DFT results

GaIn2Au3 (space group C2/c)
functional: DFT (r2SCAN)
shortest Au–Ga bond length: 2.59 angstrom
shortest Au–In bond length: 2.81 angstrom

GeI3Br4 (space group Amm2)
functional: r2SCAN+rVV10
shortest Ge–Br bond length: 2.28 angstrom
shortest I–I bond length: 2.91 angstrom

CoCuSr2N2 (space group Pmmm)
functional: DFT (r2SCAN)
shortest Co–N bond length: 1.80 angstrom
shortest Cu–N bond length: 1.88 angstrom
shortest Sr–N bond length: 2.61 angstrom

Ba6As2ON (space group P21/c)
functional: r2SCAN+rVV10
shortest Ba–N bond length: 2.70 angstrom
shortest Ba–O bond length: 2.72 angstrom
shortest Ba–As bond length: 3.30 angstrom

RhNb8Ta2 (space group C2/m)
functional: DFT (r2SCAN)
shortest Nb–Nb bond length: 2.77 angstrom
shortest Nb–Rh bond length: 2.79 angstrom
shortest Ta–Nb bond length: 2.79 angstrom

BaTeSe3 (space group P21/m)
functional: r2SCAN+rVV10
shortest Te–Se bond length: 2.50 angstrom
shortest Ba–Se bond length: 3.37 angstrom

W4V5Ta (space group P4/mmm)
functional: DFT (r2SCAN)
shortest V–W bond length: 2.63 angstrom
shortest Ta–V bond length: 2.74 angstrom

NpTa4O12 (space group I4/mmm)
functional: DFT (r2SCAN)
shortest Ta–O bond length: 1.94 angstrom
shortest Np–O bond length: 2.39 angstrom

PtNi2Se4 (space group P-1)
functional: DFT (r2SCAN)
shortest Ni–Se bond length: 2.33 angstrom
shortest Pt–Se bond length: 2.54 angstrom

RhAcPN (space group P4/nmm)
functional: DFT (r2SCAN)
shortest P–N bond length: 1.70 angstrom
shortest Rh–P bond length: 2.38 angstrom
shortest Ac–N bond length: 2.60 angstrom

In3PtCa3Si2 (space group P-62m)
functional: DFT (r2SCAN)
shortest In–Si bond length: 2.79 angstrom
shortest Pt–In bond length: 2.85 angstrom
shortest Ca–Pt bond length: 3.02 angstrom

Mn8TaZr3 (space group Cm)
functional: DFT (r2SCAN)
shortest Mn–Mn bond length: 2.49 angstrom
shortest Ta–Mn bond length: 2.90 angstrom
shortest Zr–Mn bond length: 2.90 angstrom

Zn5Pd5Sr2 (space group Pmmm)
functional: DFT (r2SCAN)
shortest Pd–Zn bond length: 2.57 angstrom
shortest Sr–Pd bond length: 3.04 angstrom

ZnPuPN (space group R-3m)
functional: DFT (r2SCAN)
shortest Pu–N bond length: 2.26 angstrom
shortest Zn–P bond length: 2.36 angstrom

CsK2AsF6 (space group P21/c)
functional: DFT (r2SCAN)
shortest As–F bond length: 2.04 angstrom
shortest K–F bond length: 2.62 angstrom
shortest Cs–F bond length: 2.80 angstrom

Ga2TeSeS (space group Cc)
functional: r2SCAN+rVV10
shortest Ga–S bond length: 2.33 angstrom
shortest Ga–Se bond length: 2.34 angstrom
shortest Ga–Te bond length: 2.60 angstrom